First-principles data

Formula & System & Method & Remark & Δ‡G at 25 °C (greatest increase from the reactants or any preceding local minimum) [kJ mol⁻¹] & log10 of the per-bond transition state theory rate in s⁻¹ at 25 °C in 1 M etchant & log_10 of the per-bond second-order Eyring rate constant (M⁻¹ s⁻¹) at 25 °C in the dilute limit \\
\hline
aqueous-phase reaction Si(SiH₃)(SnH₃)(OH)-SiH₃ + OH⁻ (Si–Si cleavage, SiGeSn cluster model) & 3 additional explicit water molecules, 1 M etchant, associative mechanism & ωB97M-V/SMD//B3LYP-D4 & this method missed its lab check & 49.2 & 4.2 & 7.3 \\